Computed values

When wurtzite GaN with Yb on 33.3% of the cation sites (stress-free, one quasi-random Ga32Yb16N48 cell) is calculated with r2SCAN+rVV10, the average Z*_Born(Ga) for directions perpendicular to c is 2.71 e, the mean transverse (Born) effective charge Z*T of Ga for displacement and polarization along c is 2.79 e, the average Z*_Born(Yb) for directions perpendicular to c is 2.92 e, the mean transverse (Born) effective charge Z*T of Yb for displacement and polarization along c is 3.26 e, the average Z*_Born(N) for directions perpendicular to c is -2.78 e and the mean transverse (Born) effective charge Z*T of N for displacement and polarization along c is -2.94 e. When wurtzite-type GaN with lanthanum substituted on 16.7% of the cation sites ((0001) film, equibiaxial strain -1%, one SQS realization, cell contents Ga₄₀La₈N₄₈) is calculated with r2SCAN+rVV10, the average Z*_Born(Ga) for directions perpendicular to c is 2.68 e, the mean transverse (Born) effective charge Z*T of Ga for displacement and polarization along c is 2.79 e, the average Z*_Born(La) for directions perpendicular to c is 3.90 e, the mean transverse (Born) effective charge Z*T of La for displacement and polarization along c is 4.10 e, the average Z*_Born(N) for directions perpendicular to c is -2.88 e and the mean transverse (Born) effective charge Z*T of N for displacement and polarization along c is -3.01 e. We ran r2SCAN+rVV10 on wurtzite-type GaN with lutetium substituted on 33.3% of the cation sites ((0001) film, equibiaxial strain 0%, one SQS realization, cell contents Ga₃₂Lu₁₆N₄₈) and found that its average Z*_Born(Ga) for directions perpendicular to c is 2.72 e, its mean transverse (Born) effective charge Z*T of Ga for displacement and polarization along c is 2.80 e, its average Z*_Born(Lu) for directions perpendicular to c is 2.84 e, its mean transverse (Born) effective charge Z*T of Lu for displacement and polarization along c is 3.18 e, its average Z*_Born(N) for directions perpendicular to c is -2.76 e and its mean transverse (Born) effective charge Z*T of N for displacement and polarization along c is -2.93 e. When ZrO₂:Ga (Pca2₁, 6.25% cation-site substitution, 1.56% of O sites vacant for charge balance) ((001) film, equibiaxial strain -2%, one SQS realization, cell contents Zr₃₀Ga₂O₆₃) is calculated with r2SCAN+rVV10, the Z*(Ga), mean is 3.54 e, the Z*(Zr), mean is 5.34 e and the Z*(O), mean is -2.66 e.